Task: estimate the r²SCAN result for a platinum-on-tantalum substitution (Pt_Ta) in orthorhombic LaO4Ta (1 out of 4).
Answer: energy of substitution 10.13 eV